DFT results

Compound	Space group	Case	Theory	Remark	Result
monoclinic hafnium(IV) oxide	P2₁/c	Hᵢ-Hᵢ, spin-polarized, total moment 1 μB at charge state +1 and 0 μB at charge state 0, not the lowest-energy structure but a metastable one at charge state 0	HSE06	one charge is never the lowest (negative U); a lower electronic state was found; such energies were too low in their lab check	vertical photoionization energy for electron emission from charge state 0 1.02 eV
diamond cubic Si	Fd-3m	interstitial Au, net spin 0 μB at charge +1 and 1 μB at charge 0	DD-r2SCAN	one charge is never the lowest (negative U); such values missed their lab check	vertical photoionization energy for electron emission from charge state 0 0.39 eV; E_em for hole capture at q = 0 (vertical, if radiative) 0.75 eV
gallium mononitride	-	point defect F(N), spin magnetic moments of 1 and 0 μB in charge states +1 and 0, respectively	DD-r2SCAN	one charge is never the lowest (negative U); such values missed their lab check	vertical photoionization energy for electron emission from charge state 0 2.24 eV; E_em for hole capture at q = 0 (vertical, if radiative) 1.45 eV
4H-SiC	P63mc	interstitial Si, net spin 0 μB at charge +4 and 1 μB at charge +3, in a metastable form at charge +3	HSE06	one charge is never the lowest (negative U); an unsure charge correction; such energies were too low in their lab check	vertical photoionization energy for electron emission from charge state +3 1.63 eV; E_em for hole capture at q = +3 (vertical, if radiative) 1.51 eV
monoclinic ZrO2	P21/c	Co on Zr's site, net spin 4 μB at charge +1 and 5 μB at charge 0	DD-r2SCAN	the same atoms are lower as another defect; the spin is unsure; the host also self-traps holes; such values missed their lab check	vertical optical ionization energy, hole to the valence band, initial charge state +1 1.86 eV
β-Si3N4	P63/m	Ge on N's site, on the N site with 3 Si neighbours at a mean 1.74 Å, net spin 1 μB at charge -2 and 0 μB at charge -3	DD-r2SCAN	it has rearranged away from the named sites; one charge is never the lowest (negative U); such values missed their lab check	vertical photoionization energy for electron emission from charge state -3 2.90 eV; E_em for hole capture at q = -3 (vertical, if radiative) 4.05 eV
hexagonal La2O3	P-3m1	Zn on La's site, net spin 0 μB at charge -1 and 1 μB at charge -2	HISS	one charge is never the lowest (negative U); such values missed their lab check	vertical photoionization energy for electron emission from charge state -2 1.99 eV
sapphire (aluminum(III) oxide)	-	point defect P(Al), spin magnetic moments of 0 and 1 μB in charge states -2 and -3, respectively	HISS	one charge is never the lowest (negative U); such values missed their lab check	vertical photoionization energy for electron emission from charge state -3 3.82 eV; E_em for hole capture at q = -3 (vertical, if radiative) 5.62 eV
hafnium(IV) silicate	I4₁/amd	point defect Va(O), spin magnetic moments of 1 and 0 μB in charge states -1 and -2, respectively	r2SCAN	one charge is never the lowest (negative U); the spin is unsure; a lower electronic state was found; such energies were too low in their lab check	vertical photoionization energy for electron emission from charge state -2 1.51 eV; E_em for hole capture at q = -2 (vertical, if radiative) 4.48 eV
beta-gallium sesquioxide	-	point defect As(O), O site with Ga coordination number 3 and average bond distance 1.87 Å, supercell moment 1 μB for charge +2, 0 μB for charge +1, metastable atomic arrangement for charge +2	r2SCAN	one charge is never the lowest (negative U); the host also self-traps holes; such energies were too low in their lab check	vertical optical ionization energy, hole to the valence band, initial charge state +2 1.54 eV
zinc-blende SiGe	-	Fᵢ-Va(Si), ordered-alloy cell, N↑ − N↓ equivalent to 2 μB with defect charge -1 and 1 μB with defect charge -2	DD-r2SCAN	the same atoms are lower as another defect; the spin is unsure; such values missed their lab check	vertical photoionization energy for electron emission from charge state -2 0.24 eV; E_em for hole capture at q = -2 (vertical, if radiative) 0.86 eV
α-quartz SiO2	P3221	B on Si's site next to a vacancy of O, net spin 0 μB at charge +1 and 1 μB at charge 0, in a metastable form at charge 0	HISS	such values missed their lab check	vertical photoionization energy for electron emission from charge state 0 6.18 eV; E_em for hole capture at q = 0 (vertical, if radiative) 2.79 eV